DFT results

Formula & System & Theory & Remark & Result \\
\hline
TiN(100) (clean surface) & reaction [C6H6N]* + Mo(MeCp)(CO)2(NO) → [C6H6N]Mo(MeCp)(CO)(NO)* + CO (Mo(MeCp)(CO)2(NO) = dicarbonyl(methylcyclopentadienyl)(nitrosyl)molybdenum) at a full inhibitor layer of aniline (bound by aniline → C6H6N* + ½ H2; 4.5 per nm²), simulation cell cross-section 1.78 nm² & rev-vdW-DF2//r2SCAN+rVV10 & not checked against measurements; from a constrained structure, not a true saddle; its electronic state is in doubt & E_a from the adsorbed state 4.54 eV \\
Cu (110), bare & reaction C4H9S* → C4H8 + SH* at a full inhibitor layer of butanethiol (bound by BuSH → C4H9S* + ½ H2; 5.6 per nm²), simulation cell cross-section 1.08 nm² & transition-state theory on rev-vdW-DF2//r2SCAN+rVV10 & r2SCAN+rVV10 missed its lab check on layers' densities and losses; a surface atom is also pulled from its site; other bonds change too; with estimated vibrations & log10 of the site-normalized net reaction rate in s⁻¹ at 150 °C, with competing channels neglected -4.4; log10 of the site-normalized net reaction rate in s⁻¹ at 250 °C, with competing channels neglected -0.9; log10 of the site-normalized net reaction rate in s⁻¹ at 350 °C, with competing channels neglected 1.4; log10 of the site-normalized net reaction rate in s⁻¹ at 450 °C, with competing channels neglected 3.1 \\
W (110), bare & Mo(CO)6 adsorbed on a full inhibitor layer of aniline (bound by aniline → C6H6N* + ½ H2; 2.7 per nm²), simulation cell cross-section 1.48 nm² & transition-state theory on optB88-vdW//r2SCAN+rVV10 & not checked against measurements; with estimated vibrations & Arrhenius E_a for molecular desorption at 250 °C 0.60 eV; log10(k_des/s⁻¹) for molecular desorption at 150 °C 9.3; log10(k_des/s⁻¹) for molecular desorption at 250 °C 10.7; log10(k_des/s⁻¹) for molecular desorption at 350 °C 11.6 \\
amorphous SiO2 with 4.1 OH per nm² & reaction O-H* + AlHMe2 → O-AlHMe* + CH4 (AlHMe2 = hydridodimethylaluminium) at a full inhibitor layer of (dimethylamino)trimethylsilane (bound by SiMe3(NMe2) + H* → SiC3H9* + C2H7N; 2.8 per nm²), 1.45 nm² cell, gas at 10 Pa & transition-state theory on ωB97M-V//r2SCAN+rVV10 & not checked against measurements; one patch of a glass that a learned potential made; the slab has a lower form; with estimated vibrations & log10 of the site-normalized net reaction rate in s⁻¹ at 150 °C, with competing channels neglected -3.1; log10 of the site-normalized net reaction rate in s⁻¹ at 250 °C, with competing channels neglected -2.9; log10 of the site-normalized net reaction rate in s⁻¹ at 350 °C, with competing channels neglected -2.8 \\
β-Si3N4(0001) slab with surface densities of 6.0 nm⁻² for Cl and 6.0 nm⁻² for NH & reaction Ru(tmm)(CO)3 → Ru(tmm)(CO)2* + CO (Ru(tmm)(CO)3 = tricarbonyl(trimethylenemethane)ruthenium), lateral cell area 1.50 nm², under 10 Pa of gas & transition-state theory on r2SCAN+rVV10 & this method missed its lab check on sticking probabilities & log10 of the site-normalized net reaction rate in s⁻¹ at 150 °C, with competing channels neglected -17.7; log10 of the site-normalized net reaction rate in s⁻¹ at 250 °C, with competing channels neglected -14.1; log10 of the site-normalized net reaction rate in s⁻¹ at 350 °C, with competing channels neglected -11.7; log10 of the site-normalized net reaction rate in s⁻¹ at 450 °C, with competing channels neglected -9.9 \\
amorphous HfO2 surface with an OH density of 6.7 nm⁻² & reaction O-H* + Hf(NMe2)4 → O-Hf(NMe2)3* + HNMe2 (Hf(NMe2)4 = tetrakis(dimethylamido)hafnium) at a full inhibitor layer of 1,2-ethanedithiol (bound by ethanedithiol + OH* → C2H5S2* + H2O; 3.3 per nm²), less one molecule per cell,, lateral cell area 1.19 nm², under 10 Pa of gas & transition-state theory on r2SCAN+rVV10 & not checked against measurements; from a constrained structure, not a true saddle; one patch of a glass that a learned potential made; with estimated vibrations & log10 of the reactive uptake coefficient at 250 °C 0.0 \\
Ru (0001), bare & reaction [C2H3O2]* + Ru(C6H6)(chd) → [C2H3O2]Ru(C6H6)* + chd (Ru(C6H6)(chd) = (benzene)(1,3-cyclohexadiene)ruthenium) at a full inhibitor layer of acetic acid (bound by AcOH → C2H3O2* + ½ H2; 7.6 per nm²), less one molecule per cell,, lateral cell area 1.57 nm², under 10 Pa of gas & transition-state theory on r2SCAN+rVV10 & not checked against measurements; from a constrained structure, not a true saddle; with estimated vibrations & log10 of the site-normalized net reaction rate in s⁻¹ at 150 °C, with competing channels neglected -27.0; log10 of the site-normalized net reaction rate in s⁻¹ at 250 °C, with competing channels neglected -22.0 \\
Pt (111), bare & reaction [C4H9S]* + MoCl5 → Cl* + [C4H9S]MoCl4 at a full inhibitor layer of butanethiol (bound by BuSH → C4H9S* + ½ H2; 5.4 per nm²), lateral cell area 1.67 nm², under 10 Pa of gas & transition-state theory on r2SCAN+rVV10 & not checked against measurements; a lower path may exist; each molecule is taken to wait as the bound ion; from a constrained structure, not a true saddle; the adsorbed precursor is ionized, so this holds only at about one per cell; the separated products may be too high; the top may be a constrained point on the way into the layer; with estimated vibrations & log10 of the site-normalized net reaction rate in s⁻¹ at 250 °C, with competing channels neglected -7.3; log10 of the site-normalized net reaction rate in s⁻¹ at 400 °C, with competing channels neglected -5.8; log10 of the site-normalized net reaction rate in s⁻¹ at 550 °C, with competing channels neglected -4.9 \\
2×1-reconstructed Si(100) with both atoms of each dimer terminated by one H apiece & reaction C4H10O3P* + H2 → BuPO3H2 + H* at a full inhibitor layer of butylphosphonic acid (bound by BuPO3H2 + H* → PC4H10O3* + H2; 5.1 per nm²), simulation cell cross-section 1.18 nm² & ωB97M-V//r2SCAN+rVV10 & r2SCAN+rVV10 missed its lab check on layers' densities and losses & energy of the separated products relative to the separated reactants 1.67 eV \\
pristine cubic TaN(100), distorted & reaction [C2H3O2]* + HfCl4 → Cl* + [C2H3O2]HfCl3* at a full inhibitor layer of acetic acid (bound by AcOH → C2H3O2* + ½ H2; 5.2 per nm²), simulation cell cross-section 1.54 nm² & optB88-vdW//r2SCAN+rVV10 & not checked against measurements; the ideal slab's distortion is peculiar to this cell & apparent barrier (transition state vs. separated reactants) 0.42 eV \\
Mo (110), bare & reaction [C4H11O3Si]H* + MoCl5 → [C4H11O3Si]MoCl4* + HCl at a full inhibitor layer of butyltrihydroxysilane (bound by Si(nBu)(OH)3 → SiC4H11O3* + ½ H2; 5.2 per nm²), lateral cell area 1.54 nm², under 10 Pa of gas & transition-state theory on optB88-vdW//r2SCAN+rVV10 & not checked against measurements; an unconfirmed saddle; each molecule is taken to wait as the bound ion; the adsorbed precursor is ionized, so this holds only at about one per cell; the reference layer relaxed to a lower form; with estimated vibrations & Arrhenius parameter E_a for the rate constant from the adsorbed state at 400 °C 1.56 eV; log10 of the rate constant from the adsorbed state in s⁻¹ at 400 °C 0.3 \\
amorphous MoO3 with 4.1 OH per nm² (a model of molybdenum's native oxide), carrying the product of Ru(PhEt)(Et-chd) → Ru(PhEt)* + Et-chd & reaction Ru(PhEt)* + H2 → RuH(PhEt)* + H* (with that H on an atom that held the fragment), 1.46 nm² cell, gas at 10 Pa & transition-state theory on optB88-vdW//r2SCAN+rVV10 & not checked against measurements; a lower path may exist; a structure isn't fully relaxed; from a constrained structure, not a true saddle; includes a rearrangement of the surface; its electronic state is in doubt; one patch of a glass that a learned potential made; the precursor's own reaction is doubtful; with estimated vibrations & log10 of the rate constant from the adsorbed state in s⁻¹ at 250 °C 5.0 \\